Task: estimate the LDA result for ordered Ba0.5Sr1.5Zn4AlSn3 (Fmm2, #42) (remark: doubtful: it includes the strain energy of another functional's geometry).
Answer: ΔH_mix relative to Ba2Zn4AlSn3 (P-4m2) and Sr2Zn4AlSn3 (P-4m2) 2.428 meV/atom